DFT results

formula & symmetry & functional & electron work function [eV] \\
\hline
Ca$_{5}$HO$_{4}$ (001) & I4/m & r2SCAN+rVV10 & 3.3 \\